Calculated properties

formula  system  theory  remark  isotropic part of the ⁶⁷Zn hyperfine interaction [MHz]  principal ⁶⁷Zn hyperfine coupling constant of smallest magnitude [MHz]  intermediate-magnitude ⁶⁷Zn A-tensor principal component [MHz]  ⁶⁷Zn hyperfine tensor eigenvalue of greatest magnitude [MHz]
InGaZnO₄ in a low-density amorphous state at 5.53 g/cm³  Zn atom (neighbours O at 1.88, 1.94, 2.05 and 2.06 Å; nearest metal Zn at 2.91 Å; 4.56 Å from the defect) at an O vacancy (charge +1; the missing O was bonded to 1 In and 2 Ga; nearest metals Ga at 1.7 Å, In at 2.2 Å, Ga at 2.5 Å, Zn at 3.0 Å and Ga at 3.5 Å)  LAK on r2SCAN geometries  not checked against measurements; a learned potential made the glass; it may ionize in a larger cell; the isotropic part lacks core polarization; this form is never the stable one in HSE06  21.8  21.0  21.2  23.2